ωB97M-V//ωB97X-D3(BJ) gives gaseous ReO2(NMe2) (name: (dimethylamido)dioxorhenium) (remark: not checked against measurements) a vertical ionization energy of 8.55 eV, an adiabatic ionization potential of 8.46 eV, a vertical electron affinity (VEA) of 0.68 eV, an adiabatic EA of 1.41 eV and a vertical electron detachment energy of the anion of 2.51 eV.
r²SCAN-D4//ωB97X-D3(BJ) gives gaseous NEt2 (name: diethylaminyl radical) (remark: not checked against measurements) a vertical ionization energy of 9.02 eV, an adiabatic IE with rearrangement upon ionization of 5.26 eV, a vertical electron affinity (VEA) of 0.39 eV and a vertical electron detachment energy of the anion of 0.68 eV.